Simulation summary

rev-vdW-DF2 predicts that the surface reaction SiHCH3* → SiCH3* + H* on the Ni-terminated δ-Ni2Si(100) surface (axes b < a < c) (remark: not checked against measurements) has a Δ_rE for separately adsorbed species of 0.05 eV.
RPBE//r2SCAN+rVV10 predicts that the etch step (*N)2(*NH)SiF + COF2(g) → (*N)2SiF2 + *NH(COF) (COF2 breaking the Si-N back bond (to *NH)) on β-Si3N4(0001) surface with 6.0 NH2 and 6.0 NH groups per nm² (in-plane supercell area: 1.50 nm2) (remark: not checked against measurements; other bonds change too) has a product energy relative to the isolated reactants, at the most favourable site found of 1.88 eV.
RPBE//rev-vdW-DF2 gives the reaction Mo(N(CH3)2)(NH3)* → Mo(N(CH3)2)(NH2)* + H* on Mo/N-terminated β-Mo2N(001) (remark: this method puts whole depositions too far uphill) a Δ_rE for separately adsorbed species of -0.85 eV.
HSE06-D3(BJ)//r2SCAN+rVV10 predicts that the reaction SiH2* → SiH* + H* (decomposition of an adsorbed fragment; the group's H moves to a surface Si atom that is bonded to its site) bridging neighbouring atoms of two dimers in one row (Si and Si) on otherwise clean Si(001)-2×1 with one C atom replacing the atom at the nearest equivalent top site not bonded to the site (2.36 nm² simulation cell) (remark: not checked against measurements; a state with two lone dangling bonds may have a lower, spin-polarized form) has an E_rxn of 0.10 eV.
r2SCAN+rVV10//rev-vdW-DF2 predicts that the reaction hfac* + O* → CF3C(O)CC(CF3)O* + OH* on Ru(0001) (hfac: hexafluoroacetylacetonate) (remark: not checked against measurements) has a Δ_rE for separately adsorbed species of 0.89 eV.
rev-vdW-DF2 gives the reaction Mo(PhEt)2* + O* → Mo(cyclo[C(CHCH3)CHCHCHCHCH])(PhEt)* + OH* on Mo(111) (PhEt: ethylbenzene) (remark: this method puts whole depositions too far uphill) a Δ_rE for separately adsorbed species of -3.26 eV.
r2SCAN+rVV10 gives the reaction Al-O + H2O → Al-OH + H-O of one molecule with one Al-O bond in MgAl2O4 with an amorphous structure (one bond chosen for a low-lying TS, d(Al–O) = 1.83 Å, ∠Al–O–Al = 112° and 131° from this bond, 4 O on the attacked Al, 3 Al on the leaving O) (remark: this method missed its lab check on reaction energies; a learned potential made the glass; other bonds change too; the search is unsure in glasses with a metal; includes a lasting rearrangement of the glass) an energy of reaction from the separated gas molecule and glass, negative when energetically favored of -0.57 eV.
optB88-vdW//rev-vdW-DF2 predicts that the reaction SiH3I* → SiH3* + I* on Si/Ti-terminated Ti5Si3(0001) (remark: not checked against measurements; the program warned about an electronic state; an adsorbate has partly split) has a Δ_rE for separately adsorbed species of -1.49 eV.
optB88-vdW//rev-vdW-DF2 gives the reaction BH2N(CH3)2* → BHN(CH3)2* + H* on W(110) (remark: not checked against measurements) a Δ_rE for separately adsorbed species of 0.03 eV.
rev-vdW-DF2//r2SCAN+rVV10 predicts that the reaction Cl* + H* → HCl(g) (recombinative desorption) at neighbouring atoms of two dimers in one row (Ge-Cl and Ge-H) on Si(001) 2×1 surface with the first layer replaced by Ge, without co-adsorbates (2.36 nm² simulation cell) (remark: not checked against measurements) has an energy change of reaction, final state = separated products of 1.50 eV, a reaction energy to the adsorbed products, before desorption of 1.11 eV and a desorption energy of the gas-phase product of 0.39 eV.
rev-vdW-DF2 predicts that the reaction H2O* + O* → 2 OH* on Mo/Si-terminated tetragonal MoSi2(110) (remark: not checked against measurements) has a Δ_rE for separately adsorbed species of 0.01 eV.
RPBE//rev-vdW-DF2 predicts that the RhF2 + H → RhF + HF reaction with all species adsorbed on Al/Rh-terminated RhAl(110) (remark: this method puts whole depositions too far uphill) has a Δ_rE for separately adsorbed species of 0.87 eV.